Simulation summary

amorphous HfO2 with 6.7 OH per 100 Å² of surface, reaction OctPO3H2 → C8H18O3P* + H* (by O-H scission; OctPO3H2 = octylphosphonic acid), A = 2.39 nm², P = 10 Pa
functional: transition-state theory on rev-vdW-DF2//r²SCAN+rVV10
remark: this method missed its lab check on sticking probabilities; a lower path may exist; one patch of a glass that a learned potential made; the product can fall back, so it assumes a further step that takes 1 s; with estimated vibrations
log10(net TOF / s⁻¹) at 150 °C, without competing reactions: 4.1
log10(net TOF / s⁻¹) at 250 °C, without competing reactions: 3.4
log10(net TOF / s⁻¹) at 350 °C, without competing reactions: 1.1
log10(net TOF / s⁻¹) at 450 °C, without competing reactions: -1.7

clean Co(0001) surface, reaction MoCl5 → MoCl5* (between the inhibitors) at a full inhibitor layer of butanal (bound by butanal → C4H7O* + ½ H2; 6.1 per nm²), less one molecule per cell,, A = 1.47 nm², P = 10 Pa
functional: transition-state theory on r²SCAN+rVV10
remark: not checked against measurements; from a constrained structure, not a true saddle; the adsorbed precursor is ionized, so this holds only at about one per cell; the inhibitors move aside, over an unknown barrier; the product can fall back, so it assumes a further step that takes 1 s; the reference layer relaxed to a lower form; the top may be a constrained point on the way into the layer; with estimated vibrations
log10(net TOF / s⁻¹) at 250 °C, without competing reactions: 4.1
log10(net TOF / s⁻¹) at 400 °C, without competing reactions: 0.8
log10(net TOF / s⁻¹) at 550 °C, without competing reactions: -1.9

0.25 ML O(hcp)/Ru(0001) in the (2×2) phase, reaction Ru(EtCp)2 → C14H17Ru* + H* (by C-H scission, with the H going to the surface's O; Ru(EtCp)2 = bis(ethylcyclopentadienyl)ruthenium) at a full inhibitor layer of butanethiol (bound by BuSH → C4H9S* + ½ H2; 5.7 per nm²), less one molecule per cell,, A = 1.76 nm², P = 10 Pa
functional: transition-state theory on r²SCAN+rVV10
remark: not checked against measurements; from a constrained structure, not a true saddle; the final products' energy is unknown; the inhibitors move aside, over an unknown barrier; the reference layer relaxed to a lower form; with estimated vibrations
log10(net TOF / s⁻¹) at 150 °C, without competing reactions: -35.2
log10(net TOF / s⁻¹) at 250 °C, without competing reactions: -28.7
log10(net TOF / s⁻¹) at 350 °C, without competing reactions: -24.2

clean Mo(110) surface, reaction MoO2Cl2 → MoO2Cl2* (between the inhibitors) at a full inhibitor layer of hexanethiol (bound by HexSH → C6H13S* + ½ H2; 5.9 per nm²), A = 1.54 nm², P = 10 Pa
functional: transition-state theory on optB88-vdW//r²SCAN+rVV10
remark: not checked against measurements; from a constrained structure, not a true saddle; other bonds change too; the inhibitors move aside, over an unknown barrier; the top may be a constrained point on the way into the layer; with estimated vibrations
log10(net TOF / s⁻¹) at 250 °C, without competing reactions: -15.4
log10(net TOF / s⁻¹) at 400 °C, without competing reactions: -12.1
log10(net TOF / s⁻¹) at 550 °C, without competing reactions: -9.9

clean W(110) surface, reaction HfCl4 → HfCl3* + Cl* at a full inhibitor layer of CF3C2H4SH (bound by CF3C2H4SH → C3H4SF3* + ½ H2; 6.1 per nm²), A = 1.48 nm², P = 10 Pa
functional: transition-state theory on rev-vdW-DF2//r²SCAN+rVV10
remark: not checked against measurements; a higher saddle may lie on the way; a product has no bond to the surface, and might desorb; an inhibitor lifts off the surface, over an unknown barrier; from a constrained structure, not a true saddle; includes a rearrangement of the surface; the inhibitors move aside, over an unknown barrier; the top may be a constrained point on the way into the layer; with estimated vibrations
log10(net TOF / s⁻¹) at 150 °C, without competing reactions: -36.1
log10(net TOF / s⁻¹) at 250 °C, without competing reactions: -29.5
log10(net TOF / s⁻¹) at 350 °C, without competing reactions: -25.0

amorphous Al2O3 with 7.2 OH per 100 Å² of surface, reaction [C2H3O2]* + Mo(PhEt)2 → [C2H3O2]Mo(PhEt)* + PhEt (Mo(PhEt)2 = bis(ethylbenzene)molybdenum) at a full inhibitor layer of acetic acid (bound by AcOH + OH* → C2H3O2* + H2O; 5.4 per nm²), less one molecule per cell,, A = 1.11 nm², P = 10 Pa
functional: transition-state theory on HSE06-D3(BJ)//r²SCAN+rVV10
remark: not checked against measurements; a higher saddle may lie on the way; an unconfirmed saddle; one patch of a glass that a learned potential made; the reference layer relaxed to a lower form; the slab has a lower form; with estimated vibrations
log10(net TOF / s⁻¹) at 150 °C, without competing reactions: -13.2

clean Cu(111) surface, reaction Al(iBu)3 → Al(iBu)2* + iBu* (Al(iBu)3 = triisobutylaluminium) at a full inhibitor layer of aniline (bound by aniline → C6H6N* + ½ H2; 5.4 per nm²), less one molecule per cell,, A = 1.48 nm², P = 10 Pa
functional: transition-state theory on rev-vdW-DF2//r²SCAN+rVV10
remark: not checked against measurements; a surface atom is drawn up, over an unknown barrier; from a constrained structure, not a true saddle; the final products' energy is unknown; with estimated vibrations
log10(net TOF / s⁻¹) at 150 °C, without competing reactions: -22.3
log10(net TOF / s⁻¹) at 250 °C, without competing reactions: -18.5
log10(net TOF / s⁻¹) at 350 °C, without competing reactions: -15.9

methylated amorphous SiO2 (a model of SiOCH), with 2.8 Si-CH3 and 1.4 OH per nm², reaction O-H* + Cu(hfac)2 → O-Cu(hfac)* + Hhfac (Cu(hfac)2 = bis(hexafluoroacetylacetonato)copper) at a full inhibitor layer of (dimethylamino)trimethylsilane (bound by SiMe3(NMe2) + H* → SiC3H9* + C2H7N; 0.7 per nm²), 1.45 nm² cell, gas at 10 Pa
functional: transition-state theory on optB88-vdW//r²SCAN+rVV10
remark: not checked against measurements; crowded by its periodic images; no saddle was found; one patch of a glass that a learned potential made; the products lie above the transition state; the slab may have a lower form; with estimated vibrations
log10(net TOF / s⁻¹) at 150 °C, without competing reactions: -8.7
log10(net TOF / s⁻¹) at 250 °C, without competing reactions: -6.0
log10(net TOF / s⁻¹) at 350 °C, without competing reactions: -4.6

bare TiN(100) surface, reaction RuCpEt(CO)2 → Ru(C5H5)(CO)2* + Et* (RuCpEt(CO)2 = dicarbonyl(cyclopentadienyl)(ethyl)ruthenium), A = 1.16 nm², P = 10 Pa
functional: transition-state theory on rev-vdW-DF2//r²SCAN+rVV10
remark: this method missed its lab check on sticking probabilities; a structure isn't fully relaxed
log10(net TOF / s⁻¹) at 150 °C, without competing reactions: 0.1
log10(net TOF / s⁻¹) at 250 °C, without competing reactions: 0.1
log10(net TOF / s⁻¹) at 350 °C, without competing reactions: -0.3
log10(net TOF / s⁻¹) at 450 °C, without competing reactions: -2.1

hydroxylated wurtzite ZnO(0001), with 5.6 bridging OH per nm², reaction O-[C3H9Si]* + HfCl4 → O-HfCl3* + [C3H9Si]Cl at a full inhibitor layer of (dimethylamino)trimethylsilane (bound by SiMe3(NMe2) + H* → SiC3H9* + C2H7N; 2.8 per nm²), 1.44 nm² cell, gas at 10 Pa
functional: transition-state theory on rev-vdW-DF2//r²SCAN+rVV10
remark: not checked against measurements; from a constrained structure, not a true saddle; the polar slab has an unscreened field; the top may be a constrained point on the way into the layer; with estimated vibrations
log10(net TOF / s⁻¹) at 150 °C, without competing reactions: -6.7
log10(net TOF / s⁻¹) at 250 °C, without competing reactions: -5.6
log10(net TOF / s⁻¹) at 350 °C, without competing reactions: -4.8

native cobalt oxide, modelled as wurtzite CoO(0001) with 5.7 bridging OH/nm², reaction HfCl4 → HfCl3* + Cl* at a full inhibitor layer of butylphosphonic acid (bound by BuPO3H2 → PC4H10O3* + H*; 2.8 per nm²), less one molecule per cell,, A = 1.40 nm², P = 10 Pa
functional: transition-state theory on r²SCAN+rVV10
remark: not checked against measurements; from a constrained structure, not a true saddle; in the adsorbed product the ligand only bridges to the surface; no saddle was found; the product can fall back, so it assumes a further step that takes 1 s; with estimated vibrations
log10(net TOF / s⁻¹) at 150 °C, without competing reactions: -4.5
log10(net TOF / s⁻¹) at 250 °C, without competing reactions: -3.4
log10(net TOF / s⁻¹) at 350 °C, without competing reactions: -2.7

(2×1)-reconstructed Si0.5Ge0.5(100) with each dimer atom capped by one Cl, reaction Cl* + SiH3Cl → H* + SiH2Cl2, A = 1.22 nm², P = 10 Pa
functional: transition-state theory on optB88-vdW//r²SCAN+rVV10
remark: r2SCAN+rVV10 missed its lab check on sticking probabilities; one random arrangement of the alloy
log10(net TOF / s⁻¹) at 150 °C, without competing reactions: -13.4
log10(net TOF / s⁻¹) at 250 °C, without competing reactions: -10.7
log10(net TOF / s⁻¹) at 350 °C, without competing reactions: -8.9
log10(net TOF / s⁻¹) at 450 °C, without competing reactions: -7.6

amorphous WO3 with 4.1 OH per nm² (a model of tungsten's native oxide), reaction Ru(EtCp)(dmpd) → C14H19Ru* + H* (by C-H scission; Ru(EtCp)(dmpd) = (2,4-dimethylpentadienyl)(ethylcyclopentadienyl)ruthenium), 1.46 nm² cell, gas at 10 Pa
functional: transition-state theory on r²SCAN+rVV10
remark: this method missed its lab check on sticking probabilities; a by-product's leaving isn't counted; an upper limit; from a constrained structure, not a true saddle; its electronic state is in doubt; one patch of a glass that a learned potential made; the product can fall back, so it assumes a further step that takes 1 s; with estimated vibrations
log10(net TOF / s⁻¹) at 150 °C, without competing reactions: -17.5
log10(net TOF / s⁻¹) at 250 °C, without competing reactions: -15.5
log10(net TOF / s⁻¹) at 350 °C, without competing reactions: -15.4
log10(net TOF / s⁻¹) at 450 °C, without competing reactions: -15.3

hydroxyl-covered hexagonal La2O3(0001) (OH coverage 10.0 nm⁻²), reaction C4H9S* + H* → BuSH at a full inhibitor layer of butanethiol (bound by BuSH + OH* → C4H9S* + H2O; 5.8 per nm²), in-plane cell area 1.20 nm²
functional: transition-state theory on ωB97M-V//r²SCAN+rVV10
remark: r2SCAN+rVV10 missed its lab check on layers' densities and losses; the loss may only thin the layer; the slab has a lower form; the surface has many forms, and lower ones may exist
log10(net TOF / s⁻¹) at 150 °C, without competing reactions: -1.7
log10(net TOF / s⁻¹) at 250 °C, without competing reactions: 2.1
log10(net TOF / s⁻¹) at 350 °C, without competing reactions: 4.7
log10(net TOF / s⁻¹) at 450 °C, without competing reactions: 6.4

amorphous MoO3 with 4.1 OH·nm⁻² representing the native oxide on molybdenum, following the surface reaction O-H* + MoF6 → O-MoF5* + HF, reaction MoF5* + H2 → MoHF4* + HF, A = 1.46 nm², P = 10 Pa
functional: transition-state theory on optB88-vdW//r²SCAN+rVV10
remark: not checked against measurements; from a constrained structure, not a true saddle; one patch of a glass that a learned potential made; the precursor's own reaction is doubtful; with estimated vibrations
log10(net TOF / s⁻¹) at 150 °C, without competing reactions: -14.6
log10(net TOF / s⁻¹) at 250 °C, without competing reactions: -11.1
log10(net TOF / s⁻¹) at 350 °C, without competing reactions: -8.6
log10(net TOF / s⁻¹) at 450 °C, without competing reactions: -6.9